First-principles data

Formula  Symmetry  Case  Method  Remark  Result
interstitial-type O defect near the boundary of non-crystalline La$_{2}$O$_{3}$ on non-crystalline SiO$_{2}$  -  2.7 Å into the amorphous La$_{2}$O$_{3}$ layer from interface #1, charge-0 geometry bonded to 2 La + 1 O, charge--2 geometry bonded to 3 La + 1 Si  hybrid DFT (HSE06)  one site in one model; includes a wider rearrangement of the stack; the defect moves or rebonds away from this site; not converged with the cell's size; this method missed its lab check; includes rebonding  ΔQ (0/-2) 12.1 amu^½ Å
diamond cubic Si  Fd-3m  Pt on Si's site next to interstitial O, net spin 0 μB at charge 0 and 1 μB at charge -1  DFT (r2SCAN)  -  ΔQ (0/-1) 1.46 amu^½ Å; peak atomic displacement for the 0/-1 charge-state pair 0.09 Å
α-aluminum oxide  -  Cu$_\text{i}$, M$_{tot}$ = 1 μ_B at q = +2, M$_{tot}$ = 0 μ_B at q = +1  HISS  -  ΔQ (+2/+1) 1.41 amu^½ Å; peak atomic displacement for the +2/+1 charge-state pair 0.13 Å
interstitial O near the interface of amorphous HfO2 on amorphous Al2O3  -  3.1 Å into the amorphous HfO2 from interface 1, bonded to 2 Hf + 1 O at charge +2, bonded to 3 Hf at charge -2  hybrid DFT (HSE06)  one site in one model; includes a wider rearrangement of the stack; the defect moves or rebonds away from this site; not converged with the cell's size; this method missed its lab check; includes rebonding  ΔQ (0/-2) 36.9 amu^½ Å
beta-Ga2O3  C2/m  Hf on Ga's site next to a vacancy of O, on the Ga site with 6 O neighbours at a mean 2.00 Å and the O site with 3 Ga neighbours at a mean 1.87 Å, net spin 1 μB at charge +2 and 0 μB at charge +1, in a metastable form at charge +2  DFT (r2SCAN)  one charge is never the lowest (negative U); the pair isn't bound at some charges  ΔQ (+2/+1) 3.75 amu^½ Å; peak atomic displacement for the +2/+1 charge-state pair 0.26 Å
zircon-type hafnium orthosilicate  -  Si$_\text{Hf}$, M$_{tot}$ = 0 μ_B at q = 0, M$_{tot}$ = 1 μ_B at q = -1  DD-r2SCAN  -  ΔQ (0/-1) 5.56 amu^½ Å; peak atomic displacement for the 0/-1 charge-state pair 0.50 Å
h-BN  P63/mmc  interstitial H, net spin 1 μB at charge 0 and 0 μB at charge -1  HISS  one charge is never the lowest (negative U)  ΔQ (0/-1) 1.60 amu^½ Å; peak atomic displacement for the 0/-1 charge-state pair 0.21 Å
3C-SiC  F-43m  Sc on Si's site, net spin 0 μB at charge +1 and 1 μB at charge 0  hybrid DFT (HSE06)  the spin is unsure; may be a broken-symmetry spin state  ΔQ (+1/0) 1.19 amu^½ Å; peak atomic displacement for the +1/0 charge-state pair 0.17 Å
rutile stannic oxide  P4$_{2}$/mnm  Hg$_\text{Sn}$, M$_{tot}$ = 2 μ_B at q = 0, M$_{tot}$ = 1 μ_B at q = -1  DD-r2SCAN  -  ΔQ (0/-1) 1.58 amu^½ Å; peak atomic displacement for the 0/-1 charge-state pair 0.16 Å
indium substituting for hafnium near the interface of amorphous HfO$_{2}$ on amorphous In$_{2}$O$_{3}$  -  d = 5.4 Å from interface 1 into a-HfO$_{2}$, local coordination 7 × O  hybrid DFT (HSE06)  one site in one model; includes a wider rearrangement of the stack; involves a charge at which the stack's own anions bond to each other; this method missed its lab check; includes rebonding  ΔQ (+1/-1) 21.4 amu^½ Å
2H-aluminum nitride  -  V$_\text{N}$–Hf$_\text{Al}$ complex, M$_{tot}$ = 1 μ_B at q = +1, M$_{tot}$ = 2 μ_B at q = 0  DFT (r2SCAN)  -  ΔQ (+1/0) 1.49 amu^½ Å; peak atomic displacement for the +1/0 charge-state pair 0.10 Å
bixbyite indium(III) oxide  Ia-3  Co$_\text{In}$, indium site having 6 oxygen neighbours, mean distance 2.18 Å, excess of spin-up over spin-down worth 1 μB at charge +1 and 2 μB at charge 0, charge 0 relaxed to a metastable form  DFT (r2SCAN)  a lower electronic state was found  ΔQ (+1/0) 2.14 amu^½ Å; peak atomic displacement for the +1/0 charge-state pair 0.24 Å
H_i near the HfO$_{2}$/InAs(001) interface with In termination  -  7.1 Å into the InAs from interface 2, the lower cation-terminated (001) face of InAs against HfO2, bonded to 1 As at charge +1, bonded to 1 In at charge -1  hybrid DFT (HSE06)  one site in one model; one charge is only metastable; its depth differs with its charge; this method missed its lab check; includes rebonding  ΔQ (0/-1) 10.1 amu^½ Å
O_i near the interfaces of the HfO$_{2}$/SiO$_{2}$/Si(001) stack  -  0.9 Å into the amorphous HfO2 from interface 2, the first interface of SiO2 with HfO2, bonded to 1 Hf + 1 O + 1 Si at charge 0, bonded to 1 Hf + 2 Si at charge -2  hybrid DFT (HSE06)  one site in one model; one charge is only metastable; includes a wider rearrangement of the stack; the defect moves or rebonds away from this site; not converged with the cell's size; its depth differs with its charge; this method missed its lab check; includes rebonding  ΔQ (-1/-2) 21.3 amu^½ Å
carbon  Fd-3m  Au$_\text{C}$, M$_{tot}$ = 3 μ_B at q = 0, M$_{tot}$ = 2 μ_B at q = -1  HISS  -  ΔQ (0/-1) 1.42 amu^½ Å; peak atomic displacement for the 0/-1 charge-state pair 0.09 Å
alpha-quartz silicon dioxide  P3$_{2}$21  V$_\text{O}$–C$_\text{Si}$ complex, μ$_{tot}$(q = 0) = 0 μB, μ$_{tot}$(q = -1) = 1 μB, q = -1 in a metastable atomic configuration  DD-r2SCAN  -  ΔQ (0/-1) 5.49 amu^½ Å; peak atomic displacement for the 0/-1 charge-state pair 0.58 Å